First-principles data

hydroxylated α-cristobalite SiO2(101) (4.9 OH/nm², single silanols), etch step (*O)3SiH + HF(g) + H2O(g) → (*O)3SiF + H2(g) + H2O(g) (HF replacing H, with H2O as the proton's relay), 1.63 nm² slab model / r2SCAN+rVV10 (remark: this method missed its lab check on barriers) / intrinsic activation barrier (referenced to the adsorbed reactants): 1.26 eV / E(TS) − E(separated reactants): -0.11 eV / energy barrier for the back reaction from the adsorbed product complex: 2.16 eV
Cl-terminated Si(001)-(2×1) under +1.5% biaxial strain, reaction H(g) + Cl* → HCl(g) (abstraction by a radical) at a surface Si atom, lateral cell area of 2.44 nm² / r2SCAN+rVV10 (remark: this method missed its lab check on barriers) / transition-state energy relative to the adsorbed state: 0.22 eV / apparent activation energy (TS relative to the separated reactants): 0.18 eV / reverse barrier height with respect to the products in their adsorbed state: 0.68 eV / overall reaction barrier, maximum energy rise from any state to a subsequent state, including product desorption: 0.22 eV
clean C54-TiSi2(001) surface, reaction HfCp2Me2 → Hf(C5H5)2Me* + Me* (with further changes of bonds; HfCp2Me2 = bis(cyclopentadienyl)dimethylhafnium), slab cell with a surface area of 1.57 nm² / optB88-vdW//r2SCAN+rVV10 (remark: r2SCAN+rVV10 missed its lab check on barriers; a lower path may exist; a lower, reacted state exists; the slab has a lower form) / ΔE‡ (from the adsorbed state): 0.67 eV
TiN(111) with a full monolayer of O at the next-layer N lattice sites and 1/3 ML H bonded to O, reaction O-H* + RuCpEt(CO)2 → O-RuEt(CO)2* + CpH (RuCpEt(CO)2 = dicarbonyl(cyclopentadienyl)(ethyl)ruthenium), slab cell with a surface area of 0.93 nm² / RPBE//r2SCAN+rVV10 (remark: r2SCAN+rVV10 missed its lab check on barriers; from a constrained structure, not a true saddle) / ΔE‡ (from the adsorbed state): 1.70 eV / apparent barrier (transition state vs. separated reactants): 1.93 eV
Si(110) with H termination away from the reaction site, reaction BH3(g) → BH2* + H* (dissociative adsorption) at two bonded surface atoms (bare Ge and bare Ge), lateral cell area of 1.25 nm² / rev-vdW-DF2//r2SCAN+rVV10 (remark: r2SCAN+rVV10 missed its lab check on barriers) / transition-state energy relative to the adsorbed state: 0.13 eV / apparent activation energy (TS relative to the separated reactants): -0.92 eV / backward reaction barrier: 0.32 eV
clean Si(001)-2×1 with one C atom just underneath the site, reaction BH3(g) → BH2* + H* (dissociative adsorption) at the two atoms of one dimer (bare Si and bare Si), lateral cell area of 2.36 nm² / rev-vdW-DF2//r2SCAN+rVV10 (remark: r2SCAN+rVV10 missed its lab check on barriers) / transition-state energy relative to the adsorbed state: 0.19 eV / apparent activation energy (TS relative to the separated reactants): -1.98 eV / backward reaction barrier: 0.10 eV
ZrO2 with an amorphous structure, reaction Zr-O + NH3 → Zr-NH2 + H-O of one molecule with one Zr-O bond, scission of a representative 2.02 Å bond, with 7 O around the attacked zirconium and 3 Zr around the leaving oxygen, whose other bonds lie 107° and 145° from it / PBE0-D3(BJ) on r2SCAN+rVV10 geometries (remark: barely checked against measurements; a learned potential made the glass; other bonds change too; probably about 0.2 eV too low, to judge by coupled cluster on molecules; the search is unsure in glasses with a metal; includes the molecule's move from another atom, where it may react more easily; the attacked bond doesn't fully break) / E_TS − E(lowest state of the molecule beside the bond): 1.05 eV
native cobalt oxide, modelled as wurtzite CoO(0001) with 5.7 bridging OH/nm², reaction Ru(dmbd)(CO)3 → C9H9O3Ru* + H* (by C-H scission; Ru(dmbd)(CO)3 = tricarbonyl(2,3-dimethylbutadiene)ruthenium), slab cell with a surface area of 1.40 nm² / optB88-vdW//r2SCAN+rVV10 (remark: r2SCAN+rVV10 missed its lab check on barriers; a lower path may exist; this method nearly closes the oxide's gap) / ΔE‡ (from the adsorbed state): 1.03 eV / apparent barrier (transition state vs. separated reactants): 0.27 eV
amorphous Al2O3 with 7.2 OH per nm², reaction C4H12NSi* + H2 → C4H13NSi + H* at a full inhibitor layer of bis(dimethylamino)dimethylsilane (bound by SiMe2(NMe2)2 + H* → SiC4H12N* + C2H7N; 1.8 per nm²), 1.11 nm² cell / optB88-vdW//r2SCAN+rVV10 (remark: r2SCAN+rVV10 missed its lab check on layers' densities and losses; one patch of a glass that a learned potential made; the slab has a lower form) / ΔE‡ (from the adsorbed state): 2.63 eV / apparent barrier (transition state vs. separated reactants): 2.51 eV / reaction energy from the separated reactants to the adsorbed products: 1.44 eV / reaction energy from the separated reactants to the separated products: 2.34 eV / reaction energy between isolated reactants and isolated products, surface annealed: 2.17 eV / desorption energy E_des of the gas-phase product: 0.90 eV
native oxide of tungsten, modeled as amorphous WO3 with 4.1 OH per nm², reaction RuCp2 → C10H9Ru* + H* (by C-H scission; RuCp2 = bis(cyclopentadienyl)ruthenium), slab cell with a surface area of 1.46 nm² / HSE06-D3(BJ)//r2SCAN+rVV10 (remark: r2SCAN+rVV10 missed its lab check on barriers; one patch of a glass that a learned potential made) / ΔE‡ (from the adsorbed state): 1.58 eV / apparent barrier (transition state vs. separated reactants): 0.68 eV
HfSiO4 with an amorphous structure, reaction Si-O + H2O → Si-OH + H-O of one molecule with one Si-O bond, scission of one typical 1.61 Å bond, first shell of attacked Si: 4 O, of departing O: 1 Si + 2 Hf, O-centered angles involving this bond 96° and 159° / rev-vdW-DF2 on r2SCAN+rVV10 geometries (remark: barely checked against measurements; a learned potential made the glass; other bonds change too; probably about 0.2 eV too low, to judge by coupled cluster on molecules; the search is unsure in glasses with a metal; includes the molecule's move from another atom, where it may react more easily; the attacked bond doesn't fully break) / E_TS − E(lowest state of the molecule beside the bond): 0.98 eV
Si2N2O with an amorphous structure, reaction Si-O + H2O → Si-OH + H-O of one molecule with one Si-O bond, site selected as typical, Si–O distance 1.64 Å, first shell of 1 O and 3 N for the attacked Si and 2 Si for the leaving O, Si–O–Si = 114° / rev-vdW-DF2 on r2SCAN+rVV10 geometries (remark: barely checked against measurements; a learned potential made the glass; other bonds change too; probably about 0.2 eV too low, to judge by coupled cluster on molecules; includes the molecule's move from another atom, where it may react more easily; the attacked bond doesn't fully break) / E_TS − E(lowest state of the molecule beside the bond): 2.07 eV